* TiSi$_{2}$O$_{6}$ in C2, biaxially strained by -1% in the (100) plane: DFT-PBEsol minimum optical phonon frequency ω$_{min}$ at the Γ point (imaginary modes negative) 77.60 1/cm, average high-frequency dielectric constant 2.918, n$_{∞}$ (orientational average) 1.708